{"compound": "CuPdCl4", "space_group": "P-1", "method": "r2SCAN+rVV10", "hole effective mass m_h* at 15° from the (100) normal [m_e]": 1.4, "hole effective mass at 14 degrees from the crystallographic c direction [m_e]": 4.6, "hole effective mass at 13° from the normal to the ac plane [m_e]": 6.9}
{"compound": "Ba2YbTaO6 (barium ytterbium tantalum oxide)", "space_group": "No. 148", "method": "r2SCAN meta-GGA", "effective hole mass parallel to the ab plane [m_e]": 4.5, "m*_h,∥c [m_e]": 2.9}
{"compound": "Ba3NiO4", "space_group": "R-3", "method": "r2SCAN+U", "effective hole mass parallel to the ab plane [m_e]": 1.9, "m*_h,∥c [m_e]": 5.1}
{"compound": "YAg7F12 (yttrium silver fluoride)", "space_group": "No. 2", "method": "r2SCAN meta-GGA", "hole effective mass at 16° from the normal to the ac plane [m_e]": 13, "hole effective mass at 17° from the a axis [m_e]": 42}
{"compound": "Rb6Cl5 (rubidium chloride)", "space_group": "No. 12", "method": "r2SCAN+rVV10", "hole effective mass m_h* at 6° from the (100) normal [m_e]": 1.7, "hole effective mass at 6 degrees from the crystallographic c direction [m_e]": 3.8, "m_h* along b [m_e]": 4.8}
{"compound": "CaBi(BO3)2", "space_group": "No. 148", "method": "r2SCAN meta-GGA", "effective hole mass parallel to the ab plane [m_e]": 5.0}
{"compound": "Rb3BiF7", "space_group": "Cm", "method": "r2SCAN meta-GGA", "hole effective mass at 11° from the a axis [m_e]": 10, "hole effective mass m_h* at 11° from the (001) normal [m_e]": 26, "m_h* along b [m_e]": 31}
{"compound": "TlSrFe2Br8 (thallium strontium iron bromide)", "space_group": "No. 1", "method": "r2SCAN+U+rVV10", "hole effective mass at 10° from the a axis [m_e]": 28}
{"compound": "Ba5P3", "space_group": "P63/mcm", "method": "r2SCAN+rVV10", "effective hole mass parallel to the ab plane [m_e]": 1.7, "m*_h,∥c [m_e]": 14}
{"compound": "intermetallic Ba5Bi3", "space_group": "No. 193", "method": "r2SCAN+rVV10", "effective hole mass parallel to the ab plane [m_e]": 1.6, "m*_h,∥c [m_e]": 4.1}
{"compound": "IrMoSe4 (iridium molybdenum selenide)", "space_group": "No. 1", "method": "r2SCAN+rVV10", "hole effective mass m_h* at 5° from the (100) normal [m_e]": 1.3, "hole effective mass at 8 degrees from the crystallographic c direction [m_e]": 1.9, "hole effective mass at 9° from the b axis [m_e]": 2.8}
{"compound": "AcNiIrO6 (actinium nickel iridium oxide)", "space_group": "No. 149", "method": "r2SCAN+U", "m_h* [m_e]": 7.8, "valence-band density-of-states effective mass [m_e]": 9.0, "300 K effective density of valence-band states N_V [cm^-3]": 6.8e+20}